Simulation summary

With HSE06 on r2SCAN geometries, we obtain for an O atom (bonded to 1 In, 2 Ga and 1 Zn; 3.53 Å from the defect) at an O vacancy holding one H (charge +1; as H on metal; the missing O was bonded to 1 In, 1 Ga and 1 Zn; nearest metals Ga at 1.7 Å, Zn at 2.1 Å, In at 2.3 Å, Zn at 2.8 Å and Zn at 3.0 Å) in amorphous InGaZnO4 (a-InGaZnO4) (remark: such values missed their lab check; a learned potential made the glass) a NQCC C_Q for ¹⁷O of -3.51 MHz. Calculations on an O atom (bonded to 2 In and 2 Zn; 3.36 Å from the defect) at an O vacancy (charge +2; the missing O was bonded to 1 Ga and 2 Zn; nearest metals Zn at 2.4 Å, Zn at 2.5 Å, Ga at 3.0 Å, Zn at 3.6 Å and Zn at 3.6 Å) in amorphous In-Ga-Zn oxide (In:Ga:Zn = 1:1:2) with r²SCAN (remark: such values missed their lab check; a learned potential made the glass) yield a NQCC C_Q for ¹⁷O of 2.20 MHz and an asymmetry parameter η of the electric field gradient tensor of 0.35.